Calculated properties

Crystal  System  Theory  Remark  Result
bare α-Al2O3(0001)  surface O atom (bonded to 3 Al, and to Ti of the adsorbate; 0.1 Å below the adsorbate-free surface's top heavy atom; one of 3 alike) beside intact adsorbed TiF4, coverage 0.73 per nm²  HSE06 ΔSCF on r²SCAN+rVV10 geometries  its lab check passed, but had no case like this; partly dissociated, with a bond stretched by over 18%  core-level O 1s binding energy (from the vacuum level of the adsorbate-free surface, calibrated to one measured line) 536.40 eV; core-level O 1s binding-energy shift (relative to the substrate's own line) 1.16 eV
hydroxylated β-Ga2O3(010), with 5.8 terminal OH and 5.8 bridging OH per nm²  surface O atom (bonded to 2 Ga, and to Ga of the adsorbate; 1.7 Å below the adsorbate-free surface's top heavy atom; one of 2 alike) beside the adsorbed product of the step O-H* + O-GaMe2* → (O)2GaMe* + CH4 (earlier: GaMe3 binds at O-H and loses Me as CH4), coverage 0.73 per nm²  HSE06 ΔSCF on r²SCAN+rVV10 geometries  its lab check passed, but had no case like this; the product may have lower forms  core-level O 1s binding energy (from the vacuum level of the adsorbate-free surface, calibrated to one measured line) 535.63 eV; core-level O 1s binding-energy shift (relative to the substrate's own line) -0.13 eV
hydroxylated hexagonal La2O3(0001) (10.0 OH/nm²)  surface O atom (bonded to H and La, and to Al of the adsorbate; 0.2 Å above the adsorbate-free surface's top heavy atom) beside the adsorbed product of the step O-H* + O-AlMe2* → (O)2AlMe* + CH4 (earlier: AlMe3 monomer binds at O-H and loses Me as CH4), coverage 0.83 per nm²  PBEsol ΔSCF on r²SCAN+rVV10 geometries  its lab check passed, but had no case like this; one of several forms of this termination; the surface is metastable, as it has a lower form; the product may have lower forms; a little less sure, as it converged slowly  core-level O 1s binding energy (from the vacuum level of the adsorbate-free surface, calibrated to one measured line) 535.35 eV
hydroxylated monoclinic HfO2(001), with 7.6 bridging OH per nm²  O atom (bonded to C, and to Hf of the surface) of intact adsorbed acetylacetone (enol), coverage 0.95 per nm²  r²SCAN ΔSCF on r²SCAN+rVV10 geometries  its lab check passed, but had no case like this; at best metastable, as a reacted form is lower  core-level O 1s binding energy (from the vacuum level of the adsorbate-free surface, calibrated to one measured line) 536.94 eV; core-level O 1s binding-energy shift (relative to the substrate's own line) 1.64 eV; initial-state part of the O 1s shift (relative to the substrate's own line) 0.96 eV; final-state (screening) part of the O 1s shift (relative to the substrate's own line) 0.68 eV
Si(100)(2×1) with 0.5 ML OH and 0.5 ML H paired on each dimer, with OH confined to one side of the row  surface O atom (bonded to H and Si, and to Ga of the adsorbate; donating an H bond to O; 0.1 Å below the adsorbate-free surface's top heavy atom) beside intact adsorbed GaCl3, coverage 0.85 per nm²  r²SCAN ΔSCF on r²SCAN+rVV10 geometries  its lab check passed, but had no case like this; the surface is metastable, as it has a lower form  core-level O 1s binding energy (from the vacuum level of the adsorbate-free surface, calibrated to one measured line) 537.59 eV
anatase TiO2(101) fluorinated to 5.2 terminal and 5.2 bridging F per nm²  O atom (bonded to H and C, and to Ti of the surface; donating an H bond to F) of intact adsorbed MeOH, coverage 0.86 per nm²  r²SCAN ΔSCF on r²SCAN+rVV10 geometries  its lab check passed, but had no case like this  core-level O 1s binding energy (from the vacuum level of the adsorbate-free surface, calibrated to one measured line) 539.89 eV; core-level O 1s binding-energy shift (relative to the substrate's own line) 2.55 eV; initial-state part of the O 1s shift (relative to the substrate's own line) 0.56 eV; final-state (screening) part of the O 1s shift (relative to the substrate's own line) 1.99 eV
CH3-functionalized a-SiO2 with 4.1 Si-CH3 sites per nm²  O atom (bonded to H, and to Si of the surface) of intact adsorbed OH, coverage 0.69 per nm²  r²SCAN ΔSCF on r²SCAN+rVV10 geometries  its lab check passed, but had no case like this; one small patch, and a learned potential made the glass; at best metastable, as a reacted form is lower; a bond of the surface opens  core-level O 1s binding energy (from the vacuum level of the adsorbate-free surface, calibrated to one measured line) 537.39 eV; core-level O 1s binding-energy shift (relative to the substrate's own line) 0.06 eV; initial-state part of the O 1s shift (relative to the substrate's own line) -0.51 eV; final-state (screening) part of the O 1s shift (relative to the substrate's own line) 0.57 eV
Ge(100)-(2×1), with one OH and one H on each dimer, and every OH on the same side of the row  surface O atom (bonded to H, and to C of the adsorbate; donating an H bond to O; 0.7 Å above the adsorbate-free surface's top heavy atom) beside reacted hexafluoroacetylacetone (enol) (turned into C5H3F6O3 (with OH from the slab, on Ge)), coverage 0.78 per nm²  HSE06 ΔSCF on r²SCAN+rVV10 geometries  its lab check passed, but had no case like this; other products may be lower  core-level O 1s binding energy (from the vacuum level of the adsorbate-free surface, calibrated to one measured line) 537.32 eV
monoclinic ZrO2(-111) hydroxylated to 4.5 bridged OH groups/nm²  surface O atom (bonded to H and Zr, and to Si of the adsorbate; 0.4 Å above the adsorbate-free surface's top heavy atom) beside intact adsorbed SiHCl3, coverage 0.75 per nm²  HSE06 ΔSCF on r²SCAN+rVV10 geometries  its lab check passed, but had no case like this; at best metastable, as a reacted form is lower; a bond of the surface opens  core-level O 1s binding energy (from the vacuum level of the adsorbate-free surface, calibrated to one measured line) 537.07 eV; core-level O 1s binding-energy shift (relative to the substrate's own line) 2.44 eV
0.25 ML O(hcp)/Ru(0001)-(2×2)  O atom (bonded to S) of intact adsorbed SO2, coverage 0.99 per nm²  r²SCAN ΔSCF on r²SCAN+rVV10 geometries  -  core-level O 1s binding energy (from the Fermi level, calibrated to one measured line) 530.03 eV
a-Al2O3 between two TaN(001) contacts (4.8 extra O/nm²)  O atom (bonded to 3 Al at 1.77 to 2.11 Å; 2.1 Å from the defect's centre; 3.4 Å into the amorphous Al2O3 from the electrode's outer plane) at an O vacancy (2.0 Å into the amorphous Al2O3 from the electrode's outer plane) in a stack  LAK ΔSCF on r²SCAN geometries  atoms' shifts narrowly missed their lab check; one small model of the interface; the stack has a lower, rebuilt form; includes a wider rearrangement of the stack; the oxide's binding energies are probably too high  core-level O 1s binding energy (from the Fermi level, calibrated to one measured line) 532.11 eV
(0001) face of wurtzite-structure ZnO after hydroxylation, carrying 5.6 OH bridges per nm²  O atom (in HOZn; bonded to H and Zn, and to Zn of the surface) of the adsorbed product of the step O-ZnMe* + H2O → O-Zn(OH)* + CH4 (earlier: ZnMe2 binds at O-H and loses Me as CH4), coverage 0.92 per nm²  HSE06 ΔSCF on r²SCAN+rVV10 geometries  its lab check passed, but had no case like this; the slab has an unscreened polarization field; the slab's own field lowers the top's lines by roughly 0.2 eV against the substrate's; the product may have lower forms  core-level O 1s binding energy (from the vacuum level of the adsorbate-free surface, calibrated to one measured line) 534.69 eV; core-level O 1s binding-energy shift (relative to the substrate's own line) 1.57 eV
amorphous InGaZnO4 with 6.9 OH per nm²  surface O atom (bonded to Ga, and to Hf of the adsorbate; 0.5 Å below the adsorbate-free surface's top heavy atom) beside the adsorbed product of the step O-Hf(NMe2)3* + H2O → O-Hf(NMe2)2(OH)* + HNMe2 (earlier: Hf(NMe2)4 binds at O-H and loses NMe2 as HNMe2), coverage 0.86 per nm²  HSE06 ΔSCF on r²SCAN+rVV10 geometries  its lab check passed, but had no case like this; one small patch, and a learned potential made the glass; the surface is metastable, as it has a lower form; the product may have lower forms  core-level O 1s binding energy (from the vacuum level of the adsorbate-free surface, calibrated to one measured line) 535.09 eV; core-level O 1s binding-energy shift (relative to the substrate's own line) 0.56 eV
bare θ-TaN(0001), ending in Ta  O atom (in C5HF6O2; bonded to C, and to 3 Ta of the surface; one of 2 alike) of reacted hexafluoroacetylacetone (enol) (split into C5HF6O2 (on Ta) and H (on Ta)), coverage 1.12 per nm²  RPBE ΔSCF on r²SCAN+rVV10 geometries  its lab check passed, but had no case like this; the surface is metastable, as it has a lower form; other products may be lower  core-level O 1s binding energy (from the Fermi level, calibrated to one measured line) 532.57 eV
Y2O3(111) (bixbyite, clean surface)  O atom (in C5H7O2; bonded to C, and to 2 Y of the surface) of reacted acetylacetone (enol) (split into C5H7O2 (on Y) and H (on O)), coverage 0.52 per nm²  PBEsol ΔSCF on r²SCAN+rVV10 geometries  its lab check passed, but had no case like this; other products may be lower  core-level O 1s binding energy (from the vacuum level of the adsorbate-free surface, calibrated to one measured line) 536.64 eV; core-level O 1s binding-energy shift (relative to the substrate's own line) 2.60 eV
β-Si3N4(0001) (6.0 OH/nm², 6.0 NH/nm²)  surface O atom (bonded to H and Si, and to In of the adsorbate; donating an H bond to N; level with the adsorbate-free surface's top heavy atom) beside intact adsorbed InMe3, coverage 0.67 per nm²  PBEsol ΔSCF on r²SCAN+rVV10 geometries  its lab check passed, but had no case like this; the surface is metastable, as it has a lower form  core-level O 1s binding energy (from the vacuum level of the adsorbate-free surface, calibrated to one measured line) 537.99 eV